DFT results

- Ni6GaGe (space group P4/mmm, #123): DFT-r2SCAN interband ε2 (0.5 eV) 29, interband ε2 (0.75 eV) 74, interband ε2 (1 eV) 83, interband ε2 (1.25 eV) 71, interband ε2 (1.5 eV) 50, interband ε2 (2 eV) 27
- La2Pt3AuSn4 (space group P-4m2, #115): DFT-r2SCAN mean Bader charge (La) 1.64 e, mean Bader charge (Pt) -1.40 e, mean Bader charge (Au) -0.91 e, mean Bader charge (Sn) 0.46 e
- Cs2ThBr8 (space group C2/m): r²SCAN+rVV10 electron mass (at 3° from a) 4.0 m_e, electron mass (at 3° from the normal to the ab plane) 39 m_e
- Mn3(PO4)2 (space group P21/c, #14): DFT-HSE06 computed band gap 4.6 eV